Simulation summary

Within rev-vdW-DF2, hydrogen transfer from cyclo[C(CH2)CCCHCH]* to the Al-terminated D0_23-ZrAl3(110) surface, giving cyclo[C(CH)CCCHCH]* + H* (remark: this method missed its lab check) is found to have an activation barrier from the adsorbed reactant of 1.34 eV.